DFT results

| formula | symmetry | case | method | result |
|---|---|---|---|---|
| BaN₂ | C2/c | (010) face, 4.4 Å film | DFT (PBE) | electronic DOS in a window of about ±0.2 eV centered on the Fermi energy 0.558 states/eV per atom |
| tetragonal Zn₂Mg₆BN | No. 123 | neutral antisite B on the Zn sublattice, 40-atom supercell | BLYP | electronic DOS in a window of about ±0.4 eV centered on the Fermi energy 0.337 states/eV per atom |
| GaAl₂P₃ | Imm2 | - | DFT-LDA | formation energy from the elements -0.53 eV per atom |
| Ge₂SbGaTe₅ | P3m1 | Zn_{Sb}, 1 in 4 | rev-vdW-DF2 | ΔE_sub -0.03 eV |
| TiSn₃S₆Se₂ | Cm | P_{S} (site 4 of 4), 1 in 12 | DFT (PBEsol) | unit cell dimension a 13.14 angstrom; unit-cell edge length b 7.460 angstrom; cell length c 7.129 angstrom; average bond length at the dopant site (3 nearest neighbors) 2.517 angstrom; relative change in volume per atom 2.382 % |
| fcc Al | - | (311) face, 3.6 Å film | DFT (PBEsol) | electronic DOS in a window of about ±0.2 eV centered on the Fermi energy 0.638 states/eV per atom |
| MgCu₂ZrC₂ | P4/mmm | N_{C}, 12.5% N | DFT (PBE) | electronic DOS in a window of about ±0.4 eV centered on the Fermi energy 0.454 states/eV per atom |
| PdNiGeSi | Pmc2₁ | (010) face, 6.1 Å film | DFT (PBE) | E_surf 1.40 J m⁻² |
| Li2Zn | R3m | (11-20) surface, 8.5 Å film | DFT (PBE) | WF 2.64 eV |
| Al₂B₄PN₅ | C222 | - | MACE-MPA-0 (machine-learned potential) | Hill-averaged shear modulus G_H 118.2 GPa; isotropic Young's modulus in the Voigt–Reuss–Hill (VRH) scheme 300.0 GPa; highest phonon frequency at q = 0 for the cell used in the calculation 818.1 cm^-1; energy relative to the composition-weighted average of AlB₂N₃ and AlB₂P₃ in their I-4m2 forms 180.5 meV/atom; Voigt-Reuss-Hill Poisson ratio ν_VRH 0.269; hardness (Vickers, empirical estimate) 17.86 GPa |
| Al₂SeS | Pmn2₁ | - | DFT (PBE) | calculated E_g^dir 1.780 eV |
| alpha-AlF₃ | - | neutral V_{Al}, 32-atom cell, Al-rich | SevenNet-l3i5 (machine-learned potential) | formation energy E_f 17.44 eV |